Computed values

DSH gives La substituting for Ba (12-fold site) in trigonal Ba3Mg2Cu2Sb4 (barium magnesium copper antimonide) in P-3m1 (1 in every 12 substituted) (remark: doubtful) a cell spin magnetic moment of 0.500 μB and a maximum site-projected spin moment of 0.076 μB.

r2SCAN meta-GGA predicts that vanadium substituting for Si in wurtzite-derived zinc silicon nitride (1 in every 8 substituted) has a cell spin magnetic moment of 1 μB and a maximum site-projected spin moment of 0.818 μB.

r2SCAN meta-GGA predicts that Sb substituting for Te in hexagonal Na3TeH in P6_3/mmc (1 in every 6 substituted) has a cell spin magnetic moment of 1 μB and a maximum site-projected spin moment of 0.268 μB.

r2SCAN meta-GGA gives a neutral V interstitial in NbVO5 in P4/nmm (28-atom cell) a cell spin magnetic moment of 4.999 μB and a maximum site-projected spin moment of 2.076 μB.